Calculated properties

crystal	system	theory	remark	core-level Cu 2p3/2 binding energy (from the Fermi level, calibrated to one measured line) [eV]	core-level Cu 2p3/2 binding-energy shift (relative to the substrate's own line) [eV]
bare Cu(111)	surface Cu atom (bonded to 9 Cu, and to Mo of the adsorbate; 0.1 Å below the adsorbate-free surface's top heavy atom) beside intact adsorbed MoOCl4, coverage 1.14 per nm²	RPBE ΔSCF on r2SCAN+rVV10 geometries	its lab check passed, but had no case like this; at best metastable, as a reacted form is lower	932.80	-0.01